Calculated properties

According to PET-OMat-S (machine-learned potential), the (110) Co<sub>2</sub>YZr surface (space group P4/mmm) (film thickness 9.0 Å) has a surface energy σ of 1.23 J m-2. At the HISS level, the (100) As<sub>4</sub>SiSnZn<sub>2</sub> surface (space group I-42m) (film thickness 5.7 Å) (remark: doubtful: it includes the strain energy of another functional's geometry) shows a surface energy σ of 0.83 J m-2.